r2SCAN predicts that Cl_C at the Si core of the vacancy-type Frank partial in SiC in P63mc (4H polytype, Burgers vector 1/4[0001], line along ⟨11-20⟩, fault plane (0001), lowest core structure found, one defect per 12.3 Å of line) has a distance from Cl to its nearest atom (at the core, charge +1) of 2.20 Å, a Löwdin charge of Cl (at the core, charge +1) of 0.07 e, a distance of its best site from the core's centre (charge +1) of 0.8 Å and an excess Voronoi volume of its best site in the clean core (charge +1) of 8.6 %.

PBEsol gives interstitial chlorine atom at the 1/2⟨111⟩ edge dislocation in Ta in Im-3m (Burgers vector 1/2⟨111⟩, line along ⟨112⟩, glide plane (110), one defect per 8.0 Å of line) a distance from Cl to its nearest atom (at the core) of 2.37 Å, a Löwdin charge of Cl (at the core) of 0.34 e, a distance of its best site from the core's centre of 1.4 Å and an excess Voronoi volume of its best site in the clean core of 4.9 %.